Simulation summary

| compound | space group | functional | remark | enthalpy of formation [eV/atom] |
|---|---|---|---|---|
| ordered PbSe₀.₅S₁.₅ | #65 | PET-MAD-S 1.6 (machine-learned potential) | - | -0.4 |
| Hf₃Pt₂CoAl₃ | #189 | DFT-PBEsol | - | -0.9 |
| Rh2Au | P-3m1 | AM05 | doubtful: it includes the strain energy of another functional's geometry | 0.1 |
| Sc₄CPb₂ | #139 | WC | - | -0.7 |